Simulation summary

Crystal & Space group & Theory & Result \\
\hline
F$_{6}$PbU & No. 225 & r²SCAN+U shifted to the HSE06 gap & long-wavelength refractive index 1.46; high-frequency dielectric constant 2.14; index of refraction at 589 nm 1.48; Abbe number V$_{d}$ 45; direct absorption onset at α = 1 μm⁻¹ 3.87 eV; calculated E$_{onset}$ − E$_{g}$ 0.27 eV \\
Al$_{2}$As$_{2}$Cs$_{2}$O$_{7}$ & No. 44 & r²SCAN shifted to the HSE06 gap & long-wavelength refractive index 1.69; high-frequency dielectric constant 2.85; index of refraction at 589 nm 1.71; static electronic birefringence 0.045; birefringence Δn at 589 nm 0.050; Abbe number V$_{d}$ 39 \\
FrBi(SO4)2 & R-3 & r²SCAN shifted to the HSE06 gap+SOC & long-wavelength refractive index 1.73; high-frequency dielectric constant 2.99; index of refraction at 589 nm 1.76; static electronic birefringence 0.012; birefringence Δn at 589 nm 0.014; Abbe number V$_{d}$ 31 \\
Cl$_{9}$Nb$_{3}$Rb$_{2}$ & No. 12 & r²SCAN+rVV10 shifted to the HSE06 gap & long-wavelength refractive index 2.37; high-frequency dielectric constant 5.60; index of refraction at 589 nm 1.94; static electronic birefringence 0.009; birefringence Δn at 589 nm 0.119; direct absorption onset at α = 1 μm⁻¹ 1.59 eV \\
SrCaMgBr6 & P-31c & r²SCAN+rVV10 shifted to the HSE06 gap & long-wavelength refractive index 1.78; high-frequency dielectric constant 3.17; index of refraction at 589 nm 1.81; static electronic birefringence 0.015; birefringence Δn at 589 nm 0.016; Abbe number V$_{d}$ 35 \\
Ba$_{2}$CdO$_{6}$Po & No. 225 & r²SCAN shifted to the HSE06 gap & long-wavelength refractive index 2.23; high-frequency dielectric constant 4.95; index of refraction at 589 nm 2.34; direct absorption onset at α = 1 μm⁻¹ 1.63 eV; calculated E$_{onset}$ − E$_{g}$ 0.74 eV; direct absorption onset at α = 10 μm⁻¹ 2.89 eV \\
F$_{6}$Li$_{2}$NaRu & No. 146 & r²SCAN shifted to the HSE06 gap & long-wavelength refractive index 1.51; high-frequency dielectric constant 2.28; index of refraction at 589 nm 1.52; static electronic birefringence 0.013; birefringence Δn at 589 nm 0.013; Abbe number V$_{d}$ 47 \\
Cl$_{10}$CoGd$_{6}$ & No. 2 & r²SCAN+rVV10 shifted to the HSE06 gap & long-wavelength refractive index 2.43; high-frequency dielectric constant 5.93; index of refraction at 589 nm 2.21; static electronic birefringence 0.195; birefringence Δn at 589 nm 0.411; direct absorption onset at α = 1 μm⁻¹ 1.21 eV \\
RbK3Au2As2 & Pm & r²SCAN+rVV10 shifted to the HSE06 gap & long-wavelength refractive index 2.65; high-frequency dielectric constant 7.04; index of refraction at 589 nm 3.36; static electronic birefringence 0.598; birefringence Δn at 589 nm 0.955; direct absorption onset at α = 1 μm⁻¹ 2.07 eV \\
C$_{20}$H$_{26}$N$_{4}$NiO$_{8}$ & No. 2 & r²SCAN+rVV10 shifted to the HSE06 gap & long-wavelength refractive index 1.77; high-frequency dielectric constant 3.13; index of refraction at 589 nm 1.82; static electronic birefringence 0.468; birefringence Δn at 589 nm 0.541; Abbe number V$_{d}$ 20 \\
Ag$_{2}$Te$_{4}$ThTl$_{2}$ & No. 12 & r²SCAN+rVV10 shifted to the HSE06 gap & long-wavelength refractive index 3.21; high-frequency dielectric constant 10.3; index of refraction at 589 nm 4.01; static electronic birefringence 0.078; birefringence Δn at 589 nm 0.104; direct absorption onset at α = 1 μm⁻¹ 1.77 eV \\
C$_{10}$H$_{12}$Cu$_{2}$N$_{10}$O$_{2}$ & No. 14 & r²SCAN+rVV10 shifted to the HSE06 gap & long-wavelength refractive index 1.74; high-frequency dielectric constant 3.04; index of refraction at 589 nm 1.78; static electronic birefringence 0.323; birefringence Δn at 589 nm 0.352; Abbe number V$_{d}$ 25 \\
AlTe & No. 12 & r²SCAN+rVV10 shifted to the HSE06 gap & long-wavelength refractive index 2.73; high-frequency dielectric constant 7.44; index of refraction at 589 nm 3.02; static electronic birefringence 0.115; birefringence Δn at 589 nm 0.148; direct absorption onset at α = 1 μm⁻¹ 2.50 eV \\
Tl3HoSc2Te6 & C2/m & r²SCAN+rVV10 shifted to the HSE06 gap & long-wavelength refractive index 3.15; high-frequency dielectric constant 9.90; index of refraction at 589 nm 3.87; static electronic birefringence 0.106; birefringence Δn at 589 nm 0.074; direct absorption onset at α = 1 μm⁻¹ 1.78 eV \\
AmCClN$_{2}$ & No. 11 & r²SCAN shifted to the HSE06 gap & long-wavelength refractive index 2.35; high-frequency dielectric constant 5.53; index of refraction at 589 nm 2.85; static electronic birefringence 0.535; birefringence Δn at 589 nm 0.741; direct absorption onset at α = 1 μm⁻¹ 2.23 eV \\
Li2YAsO & P4/mmm & r²SCAN shifted to the HSE06 gap & long-wavelength refractive index 3.72; high-frequency dielectric constant 13.9; index of refraction at 589 nm 2.69; static electronic birefringence 1.740; birefringence Δn at 589 nm 0.059; direct absorption onset at α = 1 μm⁻¹ 0.47 eV \\